Within PBEsol, InAl3P2As2 (Fmm2) is found to have a ΔHf of -0.42 eV per atom. Within PBE, Sn₂GeSiO₈ (Cmmm, No. 65) is found to have a ΔHf of -1.79 eV per atom. Fe₃Co₃PtNi₅ intermetallic (Pm, No. 6) was studied in PET-OMat-S (machine-learned potential), where its ΔHf equals -0.09 eV per atom. Zn2GeS3 (P3m1) was studied in PET-MAD-S 1.6 (machine-learned potential) (remark: doubtful: it includes the strain energy of another functional's geometry), where its ΔHf equals -0.64 eV per atom. B₄N₃As (Amm2, No. 38) was studied in SevenNet-0 (machine-learned potential) (remark: doubtful: it includes the strain energy of another functional's geometry), where its ΔHf equals -0.27 eV per atom. Within PET-OMat-S (machine-learned potential), HfSiC₂ (P6₃mc, No. 186) is found to have a ΔHf of -0.03 eV per atom. platinum mercury antimonide (PtHgSb₃) (I4mm, No. 107) was studied in r2SCAN+SOC (remark: doubtful: it includes the strain energy of another functional's geometry), where its ΔHf equals 0.21 eV per atom. Ta₄AlTe₄Se₄ (F4̄3m, No. 216) was studied in MACE-MPA-0 (machine-learned potential), where its ΔHf equals -0.63 eV per atom. lithium aluminum hafnium oxide (LiAlHf₂O₆) (Pmm2, No. 25) was studied in PBE, where its ΔHf equals -2.84 eV per atom. A free-standing 2D crystal of tungsten hafnium telluride (WHfTe₄) was studied in PET-MAD-S 1.6 (machine-learned potential), where its ΔHf equals -0.42 eV per atom. magnesium scandium bismuth oxide (Mg₂ScBiO₆) (P4/mmm, No. 123) was studied in PBE, where its ΔHf equals -1.66 eV per atom. Ta₂Ru₃Al₃ intermetallic (Pmmm, No. 47) was studied in PET-OMat-S (machine-learned potential), where its ΔHf equals -0.44 eV per atom. barium titanium lead oxide (Ba₂TiPbO₆) (Amm2, No. 38) was studied in MACE-MPA-0 (machine-learned potential), where its ΔHf equals -2.52 eV per atom. Within r²SCAN, zinc germanium arsenide (ZnGeAs₂) (R3m, No. 160) is found to have a ΔHf of -0.16 eV per atom. In the lab, ZnGeAs2 (I-42d) shows a formation enthalpy of -73.2 kJ/mol. tungsten rhenium selenide (WReSe₄) (P6̄m2, No. 187) was studied in LDA (remark: doubtful: it includes the strain energy of another functional's geometry), where its ΔHf equals -0.35 eV per atom. Sr₂Cd₄TlIn intermetallic (R3̄m, No. 166) was studied in PBEsol, where its ΔHf equals -0.25 eV per atom. Within PBEsol, In5GaSb6 (P-4m2) is found to have a ΔHf of -0.07 eV per atom. mercury cadmium telluride (HgCd₂Te₃) (P3m1, No. 156) was studied in PET-OMat-S (machine-learned potential), where its ΔHf equals -0.36 eV per atom. DyFeB₃C (Pbam, No. 55) was studied in PBE, where its ΔHf equals -0.43 eV per atom. Within PBE+U, barium vanadium rhodium oxide (Ba₃VRhO₆) (C2/c, No. 15) is found to have a ΔHf of -2.57 eV per atom. Within vdW-DF-C09, magnesium copper oxide (MgCuO₂) (Amm2, No. 38) (remark: doubtful: it includes the strain energy of another functional's geometry) is found to have a ΔHf of -1.64 eV per atom. gadolinium silver silicide (GdAg₃Si₂) (P6/mmm, No. 191) was studied in MACE-MPA-0 (machine-learned potential), where its ΔHf equals -0.08 eV per atom. Within LAK, titanium tungsten oxide (TiWO₅) (Pmn2₁, No. 31) (remark: doubtful: it includes the strain energy of another functional's geometry) is found to have a ΔHf of -2.71 eV per atom. Within AM05, indium gallium aluminum antimonide (InGaAlSb₃) (P3m1, No. 156) is found to have a ΔHf of -0.10 eV per atom.